Simulation summary

[r²SCAN] tetragonal Hf2La2O5Se2 (I4/mmm, #139), absolute temperature 300 K: intragranular κ_lat along the a axis (grain size 100 nm) = 6.8 W/(m K), lattice thermal conductivity along the b axis within a single 100 nm grain = 6.8 W/(m K), intragrain lattice thermal conductivity along c for a grain size of 100 nm = 1.5 W/(m K)
[r²SCAN] monoclinic GdSr2SbO6 (P2_1/c, #14), absolute temperature 300 K: intragranular κ_lat along the a axis (grain size 100 nm) = 2.3 W/(m K), lattice thermal conductivity along the b axis within a single 100 nm grain = 2.3 W/(m K), intragrain lattice thermal conductivity along c for a grain size of 100 nm = 2.2 W/(m K)
[r²SCAN+rVV10] MgCdSeS (P3m1), at 300 K: intragranular κ_lat along the a axis (grain size 100 nm) = 6.5 W/(m K), lattice thermal conductivity along the b axis within a single 100 nm grain = 6.5 W/(m K), intragrain lattice thermal conductivity along c for a grain size of 100 nm = 3.3 W/(m K)
[r²SCAN+rVV10] BiI3-type AmI3, absolute temperature 300 K: intragranular κ_lat along the a axis (grain size 100 nm) = 0.31 W/(m K), lattice thermal conductivity along the b axis within a single 100 nm grain = 0.31 W/(m K), intragrain lattice thermal conductivity along c for a grain size of 100 nm = 0.20 W/(m K)
[r²SCAN+rVV10] tetragonal CdBaSbF (P4/nmm, #129), absolute temperature 300 K: intragranular κ_lat along the a axis (grain size 100 nm) = 1.9 W/(m K), lattice thermal conductivity along the b axis within a single 100 nm grain = 1.9 W/(m K), intragrain lattice thermal conductivity along c for a grain size of 100 nm = 1.1 W/(m K)
[r²SCAN+U] monoclinic FeNi3BaO8 (C2/m, #12), absolute temperature 600 K: intragranular κ_lat along the a axis (grain size 100 nm) = 6.2 W/(m K), lattice thermal conductivity along the b axis within a single 100 nm grain = 8.1 W/(m K), intragrain lattice thermal conductivity along c for a grain size of 100 nm = 2.7 W/(m K)
[r²SCAN+U] rhombohedral PtFeMg2O6 (R3, #146), absolute temperature 300 K: intragranular κ_lat along the a axis (grain size 100 nm) = 5.6 W/(m K), lattice thermal conductivity along the b axis within a single 100 nm grain = 5.6 W/(m K), intragrain lattice thermal conductivity along c for a grain size of 100 nm = 4.8 W/(m K)
[r²SCAN] trigonal BaZnBe2B2O6F2 (P-3, #147), absolute temperature 300 K: intragranular κ_lat along the a axis (grain size 100 nm) = 4.7 W/(m K), lattice thermal conductivity along the b axis within a single 100 nm grain = 4.7 W/(m K), intragrain lattice thermal conductivity along c for a grain size of 100 nm = 1.7 W/(m K)